Simulation summary

gas-phase dissociative electron attachment e⁻ + GaMeEt → GaEt + CH3⁻
functional: CCSD(T)//ωB97X-D3(BJ)
remark: not checked against measurements
thermochemical reaction threshold ΔE(0 K): 1.36 eV

appearance of F⁺ from gaseous CF3SF5 under electron impact (co-products: SF4CF3 + 2 e⁻), parent molecule: trifluoromethylsulfur pentafluoride
functional: ωB97M-V//ωB97X-D3(BJ)
remark: not checked against measurements
thermochemical reaction threshold ΔE(0 K): 21.78 eV

electron-induced dipolar dissociation of gaseous ZrOI2 into I⁻ and ZrOI⁺
functional: r2SCAN-D4//ωB97X-D3(BJ)
remark: not checked against measurements
thermochemical reaction threshold ΔE(0 K): 7.67 eV

the gas-phase dissociative ionization e⁻ + AsBr → As⁺ + Br + 2 e⁻
functional: B2GP-PLYP-D3(BJ)//ωB97X-D3(BJ)
remark: not checked against measurements; an atom's spin-orbit lowering may be too small
thermochemical reaction threshold ΔE(0 K): 12.27 eV

gas-phase dissociative ionization e⁻ + ZnEt2(OMe2) → ZnEt(OMe2)⁺ + C2H5 + 2 e⁻
functional: PBE0-D3(BJ)//ωB97X-D3(BJ)
remark: not checked against measurements
thermochemical reaction threshold ΔE(0 K): 7.91 eV

electron-induced heterolytic cleavage of gas-phase SCl into the S cation and the Cl anion
functional: CCSD(T)//ωB97X-D3(BJ)
remark: not checked against measurements
thermochemical reaction threshold ΔE(0 K): 9.52 eV

the gas-phase ion-pair formation e⁻ + Hnacnac → CH3NC(CH3)CHCCH3⁺ (rearranged) + NHMe⁻ + e⁻, parent molecule: N,N'-dimethyl-2,4-pentanediimine (enamine)
functional: r2SCAN-D4//ωB97X-D3(BJ)
remark: not checked against measurements
thermochemical reaction threshold ΔE(0 K): 9.10 eV

gas-phase DEA reaction MnH(CO) + e⁻ → Mn(CO)⁻ + H
functional: PBE0-D3(BJ)//ωB97X-D3(BJ)
remark: not checked against measurements
thermochemical reaction threshold ΔE(0 K): 2.05 eV

gas-phase ion-pair formation e⁻ + Zr(CH2SiMe3)Cl3 → ZrCl3⁻ + CH2SiMe3⁺ (rearranged) + e⁻
functional: B2GP-PLYP-D3(BJ)//ωB97X-D3(BJ)
remark: not checked against measurements; a ground state's spin is unsure; spin-contaminated
thermochemical reaction threshold ΔE(0 K): 8.42 eV

electron-induced dipolar dissociation of gaseous CF3CH2I into F⁻ and CH2ICF2⁺, parent molecule: 1,1,1-trifluoro-2-iodoethane
functional: ωB97M-V//ωB97X-D3(BJ)
remark: not checked against measurements
thermochemical reaction threshold ΔE(0 K): 9.56 eV

gas-phase ion-pair formation e⁻ + AlMe2(NEt2) → AlMe(NEt2)⁺ + CH3⁻ + e⁻
functional: PBE0-D3(BJ)//ωB97X-D3(BJ)
remark: not checked against measurements
thermochemical reaction threshold ΔE(0 K): 9.24 eV

the gas-phase dissociative electron attachment e⁻ + Al(dmae) → Al⁻ + dmae, dmae: 2-dimethylaminoethoxo
functional: B2GP-PLYP-D3(BJ)//ωB97X-D3(BJ)
remark: not checked against measurements
thermochemical reaction threshold ΔE(0 K): 5.08 eV

the gas-phase dissociative ionization e⁻ + RuOBr → RuBr + O⁺ + 2 e⁻
functional: CCSD(T)//ωB97X-D3(BJ)
remark: not checked against measurements; a large triples correction; a ground state's spin is unsure
thermochemical reaction threshold ΔE(0 K): 18.25 eV

gas-phase ion-pair formation e⁻ + TiCl3(OtBu) → TiCl3⁻ + OtBu⁺ (rearranged) + e⁻
functional: B2GP-PLYP-D3(BJ)//ωB97X-D3(BJ)
remark: not checked against measurements
thermochemical reaction threshold ΔE(0 K): 8.36 eV

gas-phase dissociative electron attachment e⁻ + MoMe(CO)2 → Mo(CO)2⁻ + CH3
functional: PBE0-D3(BJ)//ωB97X-D3(BJ)
remark: not checked against measurements
thermochemical reaction threshold ΔE(0 K): 1.25 eV

gas-phase dissociative attachment (e + SiCl3(O2CH) → O2CH⁻ + SiCl3)
functional: CCSD(T)//ωB97X-D3(BJ)
remark: not checked against measurements
thermochemical reaction threshold ΔE(0 K): 1.63 eV

the gas-phase dissociative electron attachment e⁻ + PO2H → P(O)H⁻ + O
functional: ωB97M-V//ωB97X-D3(BJ)
remark: not checked against measurements
thermochemical reaction threshold ΔE(0 K): 4.73 eV

dissociative ionization of gaseous CS by electron impact to form C⁺ + S + 2 e⁻
functional: B2GP-PLYP-D3(BJ)//ωB97X-D3(BJ)
remark: not checked against measurements
thermochemical reaction threshold ΔE(0 K): 18.49 eV

the gas-phase dissociative ionization e⁻ + Si(nPr)(OMe)2 → Si(nPr)(OMe) + OCH3⁺ (rearranged) + 2 e⁻
functional: PBE0-D3(BJ)//ωB97X-D3(BJ)
remark: not checked against measurements
thermochemical reaction threshold ΔE(0 K): 10.69 eV

reaction GaFCl2(g) + e⁻ → GaFCl⁺(g) + Cl(g) + 2e⁻
functional: PBE0-D3(BJ)//ωB97X-D3(BJ)
remark: not checked against measurements
thermochemical reaction threshold ΔE(0 K): 12.73 eV

gas-phase ion-pair formation e⁻ + Ni(CO)(CNMe) → Ni(CO)⁺ + CNMe⁻ (as loosely held pieces) + e⁻, CNMe: methyl isocyanide
functional: ωB97M-V//ωB97X-D3(BJ)
remark: not checked against measurements; unsure, as CCSD(T) disagrees; the double hybrid and the other functionals disagree
thermochemical reaction threshold ΔE(0 K): 9.24 eV

gas-phase dissociative electron attachment e⁻ + Ru(allyl)Cl(CO) → Ru(allyl)(CO) + Cl⁻
functional: PBE0-D3(BJ)//ωB97X-D3(BJ)
remark: not checked against measurements
thermochemical reaction threshold ΔE(0 K): 0.45 eV

gas-phase dissociative electron attachment e⁻ + Se(NEtMe)(OH) → Se(NEtMe)⁻ + OH
functional: r2SCAN-D4//ωB97X-D3(BJ)
remark: not checked against measurements
thermochemical reaction threshold ΔE(0 K): 1.09 eV

gas-phase dissociative electron attachment e⁻ + InMe2(SiH3) → InMe2 + SiH3⁻
functional: B2GP-PLYP-D3(BJ)//ωB97X-D3(BJ)
remark: not checked against measurements
thermochemical reaction threshold ΔE(0 K): 1.41 eV

the gas-phase dissociative electron attachment e⁻ + ZnEt(NiPr2) → ZnEt⁻ + NiPr2
functional: r2SCAN-D4//ωB97X-D3(BJ)
remark: not checked against measurements
thermochemical reaction threshold ΔE(0 K): 2.18 eV

gas-phase ion-pair formation e⁻ + Ru(cod) → Ru⁻ + cod⁺ + e⁻, cod: 1,5-cyclooctadiene
functional: r2SCAN-D4//ωB97X-D3(BJ)
remark: not checked against measurements; an atom's spin-orbit lowering may be too small
thermochemical reaction threshold ΔE(0 K): 10.70 eV

gas-phase DEA reaction PHF + e⁻ → PF + H⁻
functional: B2GP-PLYP-D3(BJ)//ωB97X-D3(BJ)
remark: not checked against measurements
thermochemical reaction threshold ΔE(0 K): 2.48 eV

gas-phase dissociative electron attachment e⁻ + MoCl2(NCMe) → MoCl2⁻ + MeCN, NCMe: acetonitrile
functional: CCSD(T)//ωB97X-D3(BJ)
remark: not checked against measurements; some of this molecule's thresholds have a large triples correction
thermochemical reaction threshold ΔE(0 K): -0.72 eV

gas-phase dissociative electron attachment e⁻ + Si(NsBu2) → Si + NsBu2⁻
functional: ωB97M-V//ωB97X-D3(BJ)
remark: not checked against measurements
thermochemical reaction threshold ΔE(0 K): 2.98 eV

the gas-phase dissociative electron attachment e⁻ + TiF2(OH)2 → TiF2(OH) + OH⁻
functional: r2SCAN-D4//ωB97X-D3(BJ)
remark: not checked against measurements
thermochemical reaction threshold ΔE(0 K): 3.11 eV

gas-phase dissociative ionization e⁻ + SnMe2I2 → SnMeI2 + CH3⁺ + 2 e⁻
functional: CCSD(T)//ωB97X-D3(BJ)
remark: not checked against measurements
thermochemical reaction threshold ΔE(0 K): 12.62 eV

ionizing electron–C2F5Cl collision producing CF2Cl + CF3⁺ + 2e in the gas phase, parent molecule: chloropentafluoroethane
functional: CCSD(T)//ωB97X-D3(BJ)
thermochemical reaction threshold ΔE(0 K): 13.05 eV